Simulation summary

crystal, case, theory, remark, thermodynamic threshold energy at 0 K [eV]
the gas-phase dissociative ionization e⁻ + Ga(OMe)2 → Ga(OMe) + OCH3⁺ (rearranged) + 2 e⁻, -, PBE0-D3(BJ)//ωB97X-D3(BJ), not checked against measurements, 8.81
process C2F3Cl(g) + e⁻ → CF2CCl(g) + F⁺(g) + 2e⁻, parent molecule: chlorotrifluoroethylene, B2GP-PLYP-D3(BJ)//ωB97X-D3(BJ), this method's mean absolute error is over its lab check's limit, 22.35
the gas-phase dissociative electron attachment e⁻ + TeOF2 → TeF2 + O⁻, -, ωB97M-V//ωB97X-D3(BJ), not checked against measurements, 2.74
gas-phase ion-pair formation e⁻ + SiMe(NMe2)2 → Si(NMe2)2⁺ + CH3⁻ + e⁻, -, ωB97M-V//ωB97X-D3(BJ), not checked against measurements, 9.15
gas-phase dissociative electron attachment e⁻ + InCpMe2 → InCpMe + CH3⁻, -, r2SCAN-D4//ωB97X-D3(BJ), not checked against measurements, 2.35
Cl atom elimination from IrCl4 upon gas-phase electron capture to leave the IrCl3⁻ anion, -, ωB97M-V//ωB97X-D3(BJ), not checked against measurements; a ground state's spin is unsure, -1.47
gas-phase DEA reaction WOS + e⁻ → WS + O⁻, -, ωB97M-V//ωB97X-D3(BJ), not checked against measurements; a ground state's spin is unsure; spin-contaminated, 5.37
"gas-phase dissociative ionization e⁻ + IrCp(C4H6) → IrCp⁺ + 1,3-C4H6 + 2 e⁻", ligand: butadiene, B2GP-PLYP-D3(BJ)//ωB97X-D3(BJ), not checked against measurements, 11.37
the gas-phase dissociative electron attachment e⁻ + TiCl(NH3) → Ti(NH3) + Cl⁻, -, r2SCAN-D4//ωB97X-D3(BJ), not checked against measurements; a ground state's spin is unsure, 1.75
gas-phase dissociative electron attachment e⁻ + GeCl3(NHtBu) → GeCl3⁻ + NHtBu, -, r2SCAN-D4//ωB97X-D3(BJ), not checked against measurements, -0.64
gas-phase dissociative ionization e⁻ + Mo(EtCp)(CO)2(NO) → Mo(CO)2(NO)⁺ + EtCp + 2 e⁻, -, r2SCAN-D4//ωB97X-D3(BJ), not checked against measurements, 11.69
the gas-phase ion-pair formation e⁻ + CF3C≡CH → CF3⁺ + C2H⁻ + e⁻, "parent molecule: 3,3,3-trifluoropropyne", B2GP-PLYP-D3(BJ)//ωB97X-D3(BJ), not checked against measurements, 11.43
gas-phase dissociative electron attachment e⁻ + HfPhCl3 → HfCl3 + Ph⁻, -, PBE0-D3(BJ)//ωB97X-D3(BJ), not checked against measurements, 2.84
gas-phase DEA reaction S(O)H2 + e⁻ → H2S + O⁻, -, PBE0-D3(BJ)//ωB97X-D3(BJ), not checked against measurements, 1.42
gas-phase dissociative ionization e⁻ + Zn(acac) → Zn⁺ + acac + 2 e⁻, acac: acetylacetonato, B2GP-PLYP-D3(BJ)//ωB97X-D3(BJ), not checked against measurements, 11.10
the gas-phase dissociative electron attachment e⁻ + Mo(iPr)F5 → MoF5⁻ + iPr, -, B2GP-PLYP-D3(BJ)//ωB97X-D3(BJ), not checked against measurements, -2.11
the gas-phase dissociative ionization e⁻ + RuHF2 → RuF2 + H⁺ + 2 e⁻, -, PBE0-D3(BJ)//ωB97X-D3(BJ), not checked against measurements, 15.91
electron attachment to an isolated ScI2(OH) molecule with dissociation into neutral ScI2 and the OH⁻ anion, -, B2GP-PLYP-D3(BJ)//ωB97X-D3(BJ), not checked against measurements, 3.84
the gas-phase dissociative ionization e⁻ + HfCl4(SMe2) → HfCl3(SMe2)⁺ + Cl + 2 e⁻, -, B2GP-PLYP-D3(BJ)//ωB97X-D3(BJ), not checked against measurements, 10.87
formation of the W(O)H⁺/O⁻ ion pair in electron collisions with free WO2H molecules, -, ωB97M-V//ωB97X-D3(BJ), not checked against measurements, 13.68
CCl2I⁺ formation from gas-phase CCl2BrI (e⁻ + CCl2BrI → CCl2I⁺ + Br + 2e⁻), -, r2SCAN-D4//ωB97X-D3(BJ), -, 9.84
gas-phase dissociative ionization e⁻ + InMe3(CO) → InMe3 + CO⁺ + 2 e⁻, -, B2GP-PLYP-D3(BJ)//ωB97X-D3(BJ), not checked against measurements, 14.22
gas-phase dissociative ionization e⁻ + GeMe3(OPh) → GeMe2(OPh)⁺ + CH3 + 2 e⁻, -, r2SCAN-D4//ωB97X-D3(BJ), not checked against measurements, 9.59
the gas-phase dissociative ionization e⁻ + Co(MeCp)H → CoH⁺ + MeCp + 2 e⁻, -, r2SCAN-D4//ωB97X-D3(BJ), not checked against measurements, 11.37